DFT results

Crystal & Symmetry & Case & Theory & λ & Electron mean free path (EMFP) at 300 K [nm] \\
\hline
Ca$_{2}$Ag$_{3}$ & Immm & constrained to the Ca$_{2}$Pd$_{3}$ lattice & r²SCAN & 0.336 & 8.832 \\
ScRhZnAu & Pmmm & - & r²SCAN & 0.309 & 9.474 \\